When Mg_Zn-N_O in ZnGaInO₄ (P2/m) (with its cations ordered, on the O site with 2 Ga + 2 Zn neighbours at a mean 1.99 Å, net spin 2 μB at charge +3 and 1 μB at charge +2, in a metastable form at charge +3) is calculated with HSE06 (remark: one charge is never the lowest (negative U); the pair isn't bound at some charges; from an extrapolated curve; such barriers missed their lab check, and real ones can be far lower), the classical barrier for electron capture at charge state +3 (configuration-coordinate diagram) is 0.08 eV.